When a C-for-N substitution in Ba2HN [P-3m1] (1 in every 9 substituted) is calculated with DFT (r2SCAN), the substitutional energy is 3.7 eV.

We ran DFT (r2SCAN) on a neutral Co-on-Al antisite defect (next to 3 Al, 12 Co and 1 Ti) in Al2Co8NbTi [P3m1] (supercell size: 36 atoms) (remark: doubtful) and found that its electronic density of states near the Fermi level (within about 0.4 eV) is 0.994 states/eV per atom, its spin polarization near the Fermi level is -42.31 %, its net μ_spin per cell is 34.33 Bohr magnetons and its max. atomic spin moment ms is 1.857 Bohr magnetons.